DFT results

compound  space group  system  functional  remark  result
Ti4TaCu3  P4/mmm  -  AM05  -  near-Fermi-level density of states (DOS, window half-width ≈ 0.2 eV) 1.287 states/eV per atom
VTaC  P21/m  -  r2SCAN  -  near-Fermi-level density of states (DOS, window half-width ≈ 0.2 eV) 0.333 states/eV per atom; ħω_p (directional average) 2.915 eV; directionally averaged resistivity–mean free path product 23.55 10⁻¹⁶ Ω m²
Mo4C2SiGe  P-6m2  -  TM  -  near-Fermi-level density of states (DOS, window half-width ≈ 0.2 eV) 0.565 states/eV per atom
Sb3Ga2PAs4  Imm2, orthorhombic  -  PBEsol  -  near-Fermi-level density of states (DOS, window half-width ≈ 0.2 eV) 0.328 states/eV per atom
TaAuAl  P4/nmm, tetragonal  -  WC  -  near-Fermi-level density of states (DOS, window half-width ≈ 0.2 eV) 0.491 states/eV per atom
HfCo2Ag  P4/mmm, tetragonal  on the lattice of HfCo2Cu  BEEF-vdW  -  near-Fermi-level density of states (DOS, window half-width ≈ 0.2 eV) 0.725 states/eV per atom; ⟨vF⟩ 2.212 10⁵ m/s; spin polarisation in the vicinity of the Fermi level -82.18 %; maximum local spin moment 0.520 μ_B
LaPtGe2Sn  I4mm, tetragonal  -  r²SCAN+SOC  -  near-Fermi-level density of states (DOS, window half-width ≈ 0.2 eV) 0.270 states/eV per atom
ZrGa2-type TiAl2  -  -  HSE03  -  near-Fermi-level density of states (DOS, window half-width ≈ 0.2 eV) 0.322 states/eV per atom
YScSe2  R3m, rhombohedral  -  optB86b-vdW  -  near-Fermi-level density of states (DOS, window half-width ≈ 0.2 eV) 0.356 states/eV per atom; ⟨vF⟩ 2.878 10⁵ m/s
AgNiCu2  Pmm2  -  PBEsol  -  near-Fermi-level density of states (DOS, window half-width ≈ 0.2 eV) 0.505 states/eV per atom; ⟨vF⟩ 4.881 10⁵ m/s; polycrystalline shear modulus in the Voigt-Reuss-Hill approximation 45.78 GPa; Young's modulus E in the Hill approximation 125.6 GPa; ħω_p (directional average) 5.649 eV; directionally averaged resistivity–mean free path product 9.670 10⁻¹⁶ Ω m²
L12 Cu3Al  Pm-3m  -  rSCAN  -  near-Fermi-level density of states (DOS, window half-width ≈ 0.2 eV) 0.283 states/eV per atom; ⟨vF⟩ 11.11 10⁵ m/s
PdCu  R-3m, rhombohedral  on the lattice of PdAg  HSE06  -  near-Fermi-level density of states (DOS, window half-width ≈ 0.2 eV) 0.380 states/eV per atom; ⟨vF⟩ 7.699 10⁵ m/s
BaMnGa2Ge  P4/mmm  +1.2% biaxial strain in the (100) plane  WC  -  near-Fermi-level density of states (DOS, window half-width ≈ 0.2 eV) 0.431 states/eV per atom; strain energy 3.947 meV/atom; half-trace of the in-plane stress tensor (compression negative) 2.501 GPa
Ag3Al  Pmm2  -  WC  doubtful: the k-mesh, or the interpolation on it, may be too coarse  near-Fermi-level density of states (DOS, window half-width ≈ 0.2 eV) 0.301 states/eV per atom
Ag8Al  I4/mmm, tetragonal  -3% biaxial strain in the (110) plane  r²SCAN+SOC  -  near-Fermi-level density of states (DOS, window half-width ≈ 0.2 eV) 0.264 states/eV per atom; half-trace of the in-plane stress tensor (compression negative) -3.167 GPa
Si5GeSn4  R3m  at 1 GPa  r2SCAN  -  near-Fermi-level density of states (DOS, window half-width ≈ 0.2 eV) 0.021 states/eV per atom